Formula & Space group & Functional & Bulk modulus K [GPa] \\
\hline
Zn3Mn2O7 & Cmc21 & r2SCAN+U & 205 \\
Nb4ZnGa & P4/mcc & r2SCAN & 175 \\
Co3Ga2Al2 & R-3m & r2SCAN & 134 \\
Y2BeO4 & Pnma & r2SCAN & 118 \\
Sc2Ni2Rh4C & I4/mmm & r2SCAN & 205 \\
Ta5Mo4Pt & P4/mmm & r2SCAN & 244 \\
PtCu & P4/mmm & r2SCAN & 215 \\
MoMnAs2 & Pmn21 & r2SCAN & 119 \\
ScPSe4 & P-1 & r2SCAN+rVV10 & 23 \\
CaNiCu & Cm & r2SCAN & 78 \\
TiCoPtCu & Pmmm & r2SCAN & 176 \\
ScMnSi & P4/nmm & r2SCAN & 94 \\